1. Ge2SiN4 (P21/m): PBE minimum first-shell coordination distance d_min of Ge 1.839 Å, distance from germanium to the furthest atom in its first coordination sphere 1.870 Å
2. SnGe (Pm): PBEsol minimum first-shell coordination distance d_min of Ge 2.479 Å, distance from germanium to the furthest atom in its first coordination sphere 2.668 Å
3. Pt3Ni3Ge2Si (Pm): PBEsol minimum first-shell coordination distance d_min of Ge 2.296 Å, distance from germanium to the furthest atom in its first coordination sphere 2.789 Å
4. SnGe3S2Se2 (Pm): rev-vdW-DF2 minimum first-shell coordination distance d_min of Ge 2.409 Å, distance from germanium to the furthest atom in its first coordination sphere 2.645 Å
5. Si4Ge3Sn (Cm): PBE minimum first-shell coordination distance d_min of Ge 2.398 Å, distance from germanium to the furthest atom in its first coordination sphere 2.594 Å
6. ZrVSiGe (Pmm2), +2.4% biaxial strain parallel to (001), zero out-of-plane strain: PBEsol (remark: doubtful) minimum first-shell coordination distance d_min of Ge 2.685 Å
7. GeSSe, nanosheet, in-plane strain: -3%, biaxial: PBE minimum first-shell coordination distance d_min of Ge 2.420 Å
8. RuPtGeSi (P21), +3% (010) biaxial strain: PBE (remark: doubtful) minimum first-shell coordination distance d_min of Ge 2.529 Å